DFT results

Zr$_{2}$MoIn (P4/mmm) was studied in linear response in r²SCAN, where its λ$_{ep}$ (r2SCAN) equals 0.53.